{"compound": "tetragonal Al2CuPt2CoMo2", "space_group": "P-4m2", "system": "same cell size and shape as Ti2CoPt2CuAl2", "method": "DFT-PBEsol", "magnetic moment [μ_B/atom]": 0.12}